First-principles data

| Formula | Space group | System | Method | Remark | Result | measured |
|---|---|---|---|---|---|---|
| B1 MgO | - | (001) slab, 12.6 Å thick film | DFT (PBEsol) | - | CBM depth below vacuum 1.6 eV | MgO (Fm-3m): electron affinity 1 eV |
| ordered Hf0.5Zr0.5Al3 | I4mm | (100) slab, 9.9 Å thick film | DFT (PBE) | doubtful: it includes the strain energy of another functional's geometry | surface energy per unit area 1.7 J/m² | - |